Calculated properties

Formula, Symmetry, System, Functional, Result
Au₄Cu, C2/m, "neutral Hᵢ defect, supercell of 30 atoms", r2SCAN+SOC, average DOS within approximately ±0.4 eV of the Fermi level 0.272 states/eV per atom
Sc₅Si₃, P6₃/mcm, "neutral V_Sc defect (8-fold site), supercell of 32 atoms", DFT (LDA), average DOS within approximately ±0.4 eV of the Fermi level 0.705 states/eV per atom
ordered PdIn₀.₇₅Al₀.₂₅, P4/mmm, "neutral Pd_In defect (next to 1 Al, 5 In and 8 Pd), supercell of 32 atoms", DFT-r2SCAN, average DOS within approximately ±0.4 eV of the Fermi level 0.337 states/eV per atom
Ba3Ti2MoO9, P-3m1, "neutral Ba vacancy (site 1 of 2), 30-atom cell", DFT-r2SCAN, average DOS within approximately ±0.4 eV of the Fermi level 0.244 states/eV per atom
HgPd₅Se, P4/mmm, "Cl_Se defect, sublattice concentration 1/4", optPBE-vdW, average DOS within approximately ±0.4 eV of the Fermi level 0.476 states/eV per atom
Al₇NiTi₄, Immm, "neutral V_Al defect (next to 6 Al, 2 Ni and 4 Ti), supercell of 36 atoms", DFT-r2SCAN, average DOS within approximately ±0.4 eV of the Fermi level 0.598 states/eV per atom
P₂Pd₅Sr₂, P4/mmm, "La_Sr defect (16-fold site), sublattice concentration 1/8", r2SCAN+SOC, average DOS within approximately ±0.4 eV of the Fermi level 0.336 states/eV per atom
CoFe₃Ni₄, R3m, -, DFT-r2SCAN, average DOS within approximately ±0.4 eV of the Fermi level 0.872 states/eV per atom; electron spin polarization in an energy window around EF -69.27 %; largest atomic spin magnetic moment 2.791 Bohr magnetons
Co₃Cu₅Ni₂, P3m1, -, DFT-r2SCAN, average DOS within approximately ±0.4 eV of the Fermi level 0.641 states/eV per atom; electron spin polarization in an energy window around EF -54.01 %; largest atomic spin magnetic moment 2.019 Bohr magnetons
Ca3Pd2, R-3, "neutral B interstitial, 30-atom cell", HISS, average DOS within approximately ±0.4 eV of the Fermi level 0.363 states/eV per atom
B₂VW₂, P4/mbm, "Hf_V defect, sublattice concentration 1/6", DFT-HSE06, average DOS within approximately ±0.4 eV of the Fermi level 0.322 states/eV per atom
B₅Ga₂P₆Sb, R3m, -, DFT-PBEsol, average DOS within approximately ±0.4 eV of the Fermi level 0.070 states/eV per atom
CoNiSnZr, F4̄3m, "Ir_Co defect, sublattice concentration 1/8", DFT-HSE06, average DOS within approximately ±0.4 eV of the Fermi level 0.633 states/eV per atom
RhPt2ZnO6, Cmmm, -, DFT-r2SCAN, average DOS within approximately ±0.4 eV of the Fermi level 0.206 states/eV per atom; electron spin polarization in an energy window around EF -54.37 %
S₃Se₃Sn₂Ta, P3m1, -, mTASK, average DOS within approximately ±0.4 eV of the Fermi level 0.203 states/eV per atom
GaPdY₂, P4/mmm, "Al_Ga defect, sublattice concentration 1/8", DFT-r2SCAN, average DOS within approximately ±0.4 eV of the Fermi level 0.544 states/eV per atom